Calculated properties

With PBEsol, we obtain for BaSr$_{3}$Al$_{2}$Nb$_{2}$O$_{12}$ (No. 107) a highest zone-centre vibration of the computed cell of 919.0 cm⁻¹.
Calculations on PbGeSe$_{2}$ (No. 11) with rVV10 yield a highest zone-centre vibration of the computed cell of 146.4 cm⁻¹.
With LDA, we obtain for MoWO6 (P4mm) a highest zone-centre vibration of the computed cell of 1040 cm⁻¹.
With PBEsol, we obtain for Mg$_{4}$Al$_{3}$InP$_{4}$O$_{20}$ (No. 1) a highest zone-centre vibration of the computed cell of 1135 cm⁻¹.
Calculations on CdAl$_{2}$S$_{2}$O$_{2}$ (No. 74) with MACE-MPA-0 (machine-learned potential) yield a highest zone-centre vibration of the computed cell of 544.7 cm⁻¹.
With SevenNet-0 (machine-learned potential), we obtain for Pb4TeS2Se (Pmmm) a highest zone-centre vibration of the computed cell of 184.6 cm⁻¹.
Calculations on ordered Hg$_{0.75}$Zn$_{0.25}$S (No. 38) with Stillinger-Weber (force field) yield a highest zone-centre vibration of the computed cell of 416.3 cm⁻¹.
Calculations on rubidium tetrafluoroaluminate (RbAlF$_{4}$) (No. 127) with PBEsol yield a highest zone-centre vibration of the computed cell of 665.6 cm⁻¹.
Calculations on CaZnO$_{2}$ (No. 65) with PBEsol yield a highest zone-centre vibration of the computed cell of 570.7 cm⁻¹.
Calculations on ordered AlAs$_{0.75}$P$_{0.25}$ (No. 215) with PBE yield a highest zone-centre vibration of the computed cell of 384.8 cm⁻¹, an energy of mixing from AlP and AlAs in the F-43m structure of 5.929 meV/atom and a hole mass (harmonic mean over directions) of 0.254 m_e.
With SevenNet-l3i5 (machine-learned potential), we obtain for K$_{3}$SO$_{2}$ (No. 143) a highest zone-centre vibration of the computed cell of 817.4 cm⁻¹.
With PBE, we obtain for a sheet of SiSe2 a highest zone-centre vibration of the computed cell of 478.9 cm⁻¹.
Calculations on ordered Sn$_{0.125}$Si$_{0.875}$ (No. 8) with PBEsol yield a highest zone-centre vibration of the computed cell of 486.4 cm⁻¹ and an energy of mixing from Si and Sn in the P63/mmc structure of 74.26 meV/atom.
Calculations on In$_{4}$As$_{2}$PSb (No. 111) with GFN1-xTB (tight binding) yield a highest zone-centre vibration of the computed cell of 317.3 cm⁻¹ and an energy of mixing from In4P3Sb and In4As3Sb in the P-43m structure of -9.904 meV/atom.
With PET-OMat-S+D3(BJ) (machine-learned potential), we obtain for GeHf3Sn2N8 (Pm) a highest zone-centre vibration of the computed cell of 832.5 cm⁻¹.
Calculations on Ge2TeS (Pm) with MACE-MPA-0 (machine-learned potential) yield a highest zone-centre vibration of the computed cell of 213.0 cm⁻¹ and an energy of mixing from GeTe and GeS in the R3m structure of 20.37 meV/atom.